ordered Mg0.5Zn0.5Ga3 in P4/mmm; r²SCAN; lowest optical phonon frequency at Γ (imaginary shown as negative) 24.64 1/cm
ScW2Si2 in P4/mbm; r²SCAN; mass per unit volume 10.19 g/cm^3; average nearest-neighbor distance 2.575 Å; unit cell dimension a 6.824 Å; c lattice constant 3.280 Å; mean distance between the tungsten site and the 6 closest atoms 2.586 Å
NaTl-type LiAl; r²SCAN; density of states within about 0.2 eV of the Fermi energy 0.155 states/eV per atom; average electron speed at the Fermi level 5.241 10⁵ m/s; direction-averaged Drude plasma frequency 2.507 eV; orientation-averaged ρλ product 42.37 10⁻¹⁶ Ω m²
Mg3NbSbO8 in R3m; r2SCAN+D3(BJ); enthalpy of formation -2.54 eV atom⁻¹
YScPdPt in Amm2, constrained to the YScPdCu lattice; HSE06; calculated energy gap 0.00 eV
TaNbSn in I4mm; HSE06 (remark: doubtful: it includes the strain energy of another functional's geometry); enthalpy of formation -0.18 eV atom⁻¹
NiCu2In4 in R-3m; PET-MAD-S 1.6 (machine-learned potential); lowest optical phonon frequency at Γ (imaginary shown as negative) 75.04 1/cm
Cu3Au-type Pt3Cd; LDA (remark: without LO-TO splitting); highest optical phonon frequency at Γ 199 1/cm
Sc4Sb3Se in Cmmm; HISS; density of states within about 0.2 eV of the Fermi energy 0.241 states/eV per atom; G_H 49.21 GPa; Young's modulus (Voigt–Reuss–Hill average) 121.7 GPa; polycrystalline Poisson's ratio ν (Hill average) 0.236; longitudinal sound velocity v_l (polycrystalline) 5.134 km s⁻¹; transverse elastic wave velocity in the polycrystal 3.017 km s⁻¹
ZrPtAl in P-62m; SOGGA; density of states within about 0.2 eV of the Fermi energy 0.420 states/eV per atom
SrAgSCl in P4/nmm, -1.2% [001] uniaxial strain; PET-MAD-S 1.6 (machine-learned potential); volume 23.0 Å^3/atom
CuAl3N2S2 in P-4m2; MACE-MPA-0 (machine-learned potential) (remark: without LO-TO splitting); highest optical phonon frequency at Γ 638 1/cm